Formula	Space group	Case	Theory	WF [eV]
L12 ScPd3	Pm-3m	(100) surface plane, top layer ScPd, then 2 Pd	DFT-r2SCAN	4.17
Cu2MgSnTe4	P-42m	(110) surface plane, top layer Cu2Te2, then MgSnTe2	r2SCAN+rVV10	5.33
MnV5O12	C2	(001) surface plane, top layer O, then O and O	DFT-r2SCAN	6.51
V5Ge3	P63/mcm	(10-10) surface, ending in Ge over V	DFT-r2SCAN	4.83
Ca4Ag3Bi	R-3m	(0001) surface, ending in Ag over Ca	DFT-r2SCAN	3.26
LaMg3Rh	P21/m	(010) surface plane, top layer half a layer of Mg, then LaMgRh	DFT-r2SCAN	3.31
Ti4InGaN2	P-6m2	(10-11) surface plane, top layer Ga, then Ti and N	DFT-r2SCAN	4.02
YCrB4	Pbam	(010) surface plane, top layer 2 B, then Y	DFT-r2SCAN	4.20